compound & symmetry & theory & density of states at the Fermi level with spin-orbit coupling [per eV per atom] \\
\hline
Pd6AuGa2 & Fmmm & r²SCAN & 0.35 \\